Simulation summary

Q: What does r2SCAN meta-GGA give for the point defect P_As in Ca₂ZnNAs [P4/mmm, tetragonal] (x_P = 25%)?
A: The DOS near E_F (about ±0.4 eV) is 0.090 states/eV per atom.

Task: estimate the PET-MAD-S 1.6 (machine-learned potential) result for Na2ThF6 [P-31m].
Answer: cell volume per atom 15.6 Å3/atom